At the r²SCAN+U level, monoclinic O5 P1 Sr1 V1 (C2/c) shows a magnetisation μ_0M of 0.24 T.
According to r²SCAN+rVV10, tetragonal Rb1 S2 (I-42d) has a shortest S–S distance of 2.07 Å and a nearest-neighbour bond length d(Rb–S) of 3.20 Å.
According to r²SCAN shifted to the HSE06 gap, TlPuHF6 (P1) has a long-wavelength limit of the optical refractive index n_∞ of 1.62, an ε_inf of 2.61, a refractive index at a wavelength of 589 nm of 1.64, a birefringence in the long-wavelength limit of 0.090, a Δn at 589 nm of 0.099 and an Abbe's number of 30.
According to r2SCAN, monoclinic Ag6 Au5 Zn1 (C2/m) has a real permittivity ε′ at 633 nm of -17 and a dielectric loss factor ε″ at 633 nm wavelength of 2.6.
At the r2SCAN level, Sc8C3NSe3 (R-3m) shows a volume of 16.6 Å³/atom.
According to r²SCAN+rVV10, triclinic At1 Se4 Ta1 (P-1) has a shortest Se–Se distance of 2.49 Å, a nearest-neighbour bond length d(Ta–Se) of 2.63 Å and a nearest-neighbour bond length d(Se–At) of 3.03 Å.
According to r²SCAN+U, monoclinic Cu2 Mg1 O8 V2 (P21/c) has a distance to the convex hull of 0.0 meV atom⁻¹ and a mass per unit volume of 4.11 g cm⁻³.
At the r2SCAN level, orthorhombic O3 Pd1 Ra2 (Immm) shows a mean Bader charge on radium atoms of 1.55 e, a mean Bader charge on palladium atoms of 0.70 e and a mean Bader charge on oxygen atoms of -1.27 e.
At the r2SCAN level, trigonal Au1 Co1 Sb2 (P-3m1) shows an average atomic basin volume of cobalt from Bader analysis of 12.6 Å³, an average atomic basin volume of gold from Bader analysis of 22.6 Å³ and an average atomic basin volume of antimony from Bader analysis of 22.2 Å³.
According to r²SCAN+rVV10, RaAuAmSe3 (Cmcm) has a mean Bader charge on radium atoms of 1.49 e, a mean Bader charge on gold atoms of -0.20 e, a mean Bader charge on americium atoms of 1.62 e and a mean Bader charge on selenium atoms of -0.97 e.
At the r2SCAN level, tetragonal Au1 Y2 Zn1 (P4/mmm) shows a real permittivity ε′ at 633 nm of -3.2 and a dielectric loss factor ε″ at 633 nm wavelength of 12.
According to r2SCAN, trigonal Al2 Au1 Hf2 Ni3 (P3m1) has a C11 of 286 GPa, a C12 of 117 GPa, a C13 of 101 GPa, a C33 of 293 GPa, a C44 of 81.9 GPa and a C14 of 8.0 GPa.
At the HSE06 level, orthorhombic Ba1 Be1 S2 (Ama2) shows a computed band gap E_g of 3.77 eV.
At the r2SCAN level, monoclinic Ca2 Cu2 Ge1 (C2/c) shows an imaginary part of the interband dielectric function at 0.5 eV of 47, an imaginary part of the interband dielectric function at 0.75 eV of 46, an imaginary part of the interband dielectric function at 1 eV of 42, an imaginary part of the interband dielectric function at 1.25 eV of 31, an imaginary part of the interband dielectric function at 1.5 eV of 24 and an imaginary part of the interband dielectric function at 2 eV of 19.
According to r2SCAN, tetragonal Ir6 Mn1 Ni1 (P4/mmm) has a mean Bader charge on manganese atoms of 1.01 e, a mean Bader charge on nickel atoms of 0.44 e and a mean Bader charge on iridium atoms of -0.24 e.
At the r²SCAN+rVV10 level, orthorhombic Na1 Pa1 S4 Y1 (Imma) shows a nearest-neighbour bond length d(Na–S) of 2.72 Å, a nearest-neighbour bond length d(Pa–S) of 2.72 Å and a nearest-neighbour bond length d(Y–S) of 2.74 Å.
According to r2SCAN, orthorhombic Mg1 Mn4 Pd5 (Pmmm) has an intraband plasma frequency of 2.99 eV, a root-mean-square Fermi velocity of 5.20 ×10⁵ m/s, a ρ_0λ product of 33.6 ×10⁻¹⁶ Ω m², a lowest plasma frequency ω_p of 2.89 eV, a largest principal value of ω_p of 3.16 eV and a resistivity × MFP along the best axis of 24.8 ×10⁻¹⁶ Ω m².
According to r²SCAN+U, monoclinic F5 Fe6 O7 (Pm) has an average atomic basin volume of iron from Bader analysis of 7.6 Å³, an average atomic basin volume of oxygen from Bader analysis of 12.9 Å³ and an average atomic basin volume of fluorine from Bader analysis of 12.1 Å³.
At the r²SCAN+rVV10 level, triclinic C20H14F4N4O2 (P-1) shows a number of 2p electrons per carbon atom in filled states of 2.6, a VBM-referenced center of mass of the occupied C 2p partial DOS of -4.98 eV, a number of 1s electrons per hydrogen atom in filled states of 0.7, a VBM-referenced center of mass of the occupied H 1s partial DOS of -5.60 eV, a number of 2p electrons per oxygen atom in filled states of 4.7 and a VBM-referenced center of mass of the occupied O 2p partial DOS of -2.41 eV.
According to r²SCAN+U shifted to the HSE06 gap, MnOsSb2O6 (P21/c) has a principal refractive index at 589 nm (axis nearly normal to the ab plane) of 2.54, a n_b(589 nm) of 2.60 and a refractive index at 589 nm in a direction 8° from the a axis of 2.65.
At the r2SCAN level, cubic Cr1 H6 Na1 Rb2 (Fm-3m) shows a net magnetic moment μ of 0.00 μ_B/atom.
According to r2SCAN, monoclinic Ba1 O9 Rb1 Sc1 Si3 (P21/c) has an electron effective mass along b of 0.43 m_0 and an electron effective mass perpendicular to that direction of 0.62 m_0.
At the r²SCAN+rVV10 level, K4HgAs2 (R-3m) shows an average atomic basin volume of potassium from Bader analysis of 26.0 Å³, an average atomic basin volume of mercury from Bader analysis of 44.1 Å³ and an average atomic basin volume of arsenic from Bader analysis of 53.3 Å³.
At the r²SCAN+rVV10 level, monoclinic C17H19ClN2O3 (C2) shows an electron effective mass m* of 11.00 m_0.
At the r2SCAN level, Ba2PdAu6Si (R-3m) shows a volume of 24.1 Å³/atom.
According to r²SCAN+rVV10, monoclinic La6 P2 S3 Si1 (C2/m) has a number of 5d electrons per lanthanum atom in filled states of 2.0, a number of 4f electrons per lanthanum atom in filled states of 0.2, a normalized first moment of the occupied La 4f projected density of states about E_F of -2.26 eV, a number of 3p electrons per silicon atom in filled states of 3.0, a normalized first moment of the occupied Si 3p projected density of states about E_F of -1.21 eV and a number of 3p electrons per phosphorus atom in filled states of 3.8.
According to r2SCAN, V2IrPd (P4/mmm) has a number of 3d electrons per vanadium atom in filled states of 3.8, a normalized first moment of the occupied V 3d projected density of states about E_F of -1.86 eV, a number of 5d electrons per iridium atom in filled states of 7.9, a normalized first moment of the occupied Ir 5d projected density of states about E_F of -3.67 eV, a number of 4d electrons per palladium atom in filled states of 9.2 and a normalized first moment of the occupied Pd 4d projected density of states about E_F of -3.77 eV.
At the r²SCAN+U level, Li3Fe2GaO6 (P-3m1) shows an average atomic basin volume of lithium from Bader analysis of 3.0 Å³, an average atomic basin volume of iron from Bader analysis of 7.4 Å³, an average atomic basin volume of gallium from Bader analysis of 7.0 Å³ and an average atomic basin volume of oxygen from Bader analysis of 12.9 Å³.
According to r²SCAN+rVV10, tetragonal Al1 Rb1 Te2 (I4/mcm) has an Al quadrupolar coupling constant C_Q (absolute value) of 2.00 MHz, a maximum aluminum nuclear quadrupole resonance (NQR) frequency of 0.600 MHz, a V_zz(Te) of -26.9 ×10²¹ V/m² and a Te-site field-gradient asymmetry parameter of 0.69.
According to r²SCAN+U, monoclinic Ba1 Cr1 F7 Zn1 (P21/c) has a V_zz(Ba) of 4.82 ×10²¹ V/m², a Ba-site field-gradient asymmetry parameter of 0.97, a Ba quadrupolar coupling constant C_Q (absolute value) of 27.5 MHz, a maximum barium nuclear quadrupole resonance (NQR) frequency of 15.7 MHz, a V_zz(Zn) of -4.53 ×10²¹ V/m² and a Zn-site field-gradient asymmetry parameter of 0.17.
According to r2SCAN, monoclinic Ba8 Ir1 Pt2 (C2/m) has a nearest-neighbour bond length d(Ba–Pt) of 2.98 Å and a nearest-neighbour bond length d(Ba–Ir) of 3.02 Å.
According to r²SCAN+rVV10, monoclinic Bi2 Sb3 (Cm) has a C11 of 93.3 GPa, a C12 of 26.0 GPa, a C13 of 23.5 GPa, a C22 of 93.1 GPa, a C23 of 23.9 GPa and a C33 of 38.1 GPa.